Simulation summary

indium gallium zinc oxide (space group R3m, rhombohedral), point defect P_{O}, ordered model, off-center P at the O site with 3 Ga and 1 Zn neighbors, q = +1, without phonon-carrier scattering, isotropic average by r2SCAN + T-matrix and Boltzmann transport (remark: this method missed its lab check on dopants that give free carriers; the defect's scattering is probably a little low; the real, disordered material conducts heat much less well) -> defect concentration for a 10% reduction in lattice thermal conductivity at 300 K 2.8e+19 cm^-3, defect concentration for a 50% reduction in lattice thermal conductivity at 300 K 5.5e+20 cm^-3
MgO (space group Fm-3m), B on Mg's site, neutral, 1 unpaired electron, B relaxed off the site by PBEsol (partly with r2SCAN force constants) + T-matrix and Boltzmann transport (remark: the same calculation in r2SCAN missed its lab check; leaves out scattering by the defect's spin or reorientation) -> defect concentration for a 10% reduction in lattice thermal conductivity at 300 K 2.5e+19 cm^-3, defect concentration for a 50% reduction in lattice thermal conductivity at 300 K 4.1e+20 cm^-3